Computed values

With DFT-r2SCAN, we obtain for an O atom (bonded to 3 In at 2.03 to 2.09 Å) in underdense amorphous InGaZnO$_4$ of density 5.53 g/cm³ (defect-free, quenched sample 8) (remark: such values missed their lab check; a learned potential made the glass) a ¹⁷O quadrupolar coupling constant C_Q of 4.49 MHz and a quadrupolar asymmetry parameter η$_Q$ of 0.69.

Calculations on an O atom (bonded to 2 In and 2 Ga at 1.86 to 2.20 Å) in amorphous ternary oxide containing indium and gallium in a mole ratio of 1 to 2 (defect-free, quenched sample 1) with LAK on r2SCAN geometries (remark: such values missed their lab check; a learned potential made the glass) yield a ¹⁷O quadrupolar coupling constant C_Q of -2.58 MHz.

Calculations on an O atom (bonded to 2 In and 2 Zn at 1.99 to 2.20 Å) in a-In–Ga–Zn–O with cation ratio In:Ga:Zn = 5:1:3 (defect-free, quenched sample 3) with DFT-r2SCAN (remark: such values missed their lab check; a learned potential made the glass) yield a ¹⁷O quadrupolar coupling constant C_Q of -1.63 MHz and a quadrupolar asymmetry parameter η$_Q$ of 0.46.

With HSE06 on r2SCAN geometries, we obtain for an O atom (bonded to 2 In and 2 Zn; 2.84 Å from the defect) at an O vacancy (charge +2; the missing O was bonded to 2 In and 1 Ga; nearest metals In at 2.2 Å, Ga at 2.5 Å, Zn at 3.2 Å, Zn at 3.3 Å and In at 3.3 Å) in a-In–Ga–Zn–O with cation ratio In:Ga:Zn = 5:1:6 (remark: such values missed their lab check; a learned potential made the glass; includes a lasting rearrangement of the glass) a ¹⁷O quadrupolar coupling constant C_Q of 3.12 MHz.

With LAK on r2SCAN geometries, we obtain for an O atom (bonded to 3 In and 1 Ga; to 4 In and 1 Ga without the defect; 2.62 Å from the defect) at an O vacancy holding one H (charge +1; as H on metal; the missing O was bonded to 4 In; nearest metals In at 2.2 Å, In at 2.3 Å, In at 2.4 Å, In at 2.5 Å and In at 3.7 Å) in amorphous ternary oxide containing indium and gallium in a mole ratio of 1 to 1 (remark: such values missed their lab check; a learned potential made the glass) a ¹⁷O quadrupolar coupling constant C_Q of 4.05 MHz.

Calculations on an O atom (bonded to 1 Ga and 3 Zn at 1.88 to 2.09 Å) in a-In–Ga–Zn–O with cation ratio In:Ga:Zn = 2:1:1 (defect-free, quenched sample 3) with LAK on r2SCAN geometries (remark: such values missed their lab check; a learned potential made the glass) yield a ¹⁷O quadrupolar coupling constant C_Q of 3.59 MHz.

Calculations on an O atom (bonded to 1 Ga and 2 Zn; 3.10 Å from the defect) at an O vacancy (charge +2; the missing O was bonded to 1 In, 1 Ga and 2 Zn; nearest metals Zn at 1.7 Å, In at 2.3 Å, Ga at 2.5 Å, Zn at 3.1 Å and Zn at 3.3 Å) in a-In–Ga–Zn–O with cation ratio In:Ga:Zn = 1:1:2 with LAK on r2SCAN geometries (remark: such values missed their lab check; a learned potential made the glass; includes a lasting rearrangement of the glass) yield a ¹⁷O quadrupolar coupling constant C_Q of 5.78 MHz.

With LAK on r2SCAN geometries, we obtain for an O atom (bonded to 2 In, 1 Ga and 1 Zn; to 2 In and 1 Zn without the defect; 2.56 Å from the defect) at an O vacancy holding one H (charge -1; as H on metal; the missing O was bonded to 2 In and 1 Ga; nearest metals Ga at 1.7 Å, In at 2.1 Å, Zn at 2.7 Å, In at 3.4 Å and Zn at 3.5 Å) in a-In–Ga–Zn–O with cation ratio In:Ga:Zn = 4:2:3 (remark: such values missed their lab check; a learned potential made the glass; it may ionize in a larger cell; metals trap two of the electrons, and in HSE06 such forms are almost never as stable as charge +1; includes a lasting rearrangement of the glass) a ¹⁷O quadrupolar coupling constant C_Q of -2.81 MHz.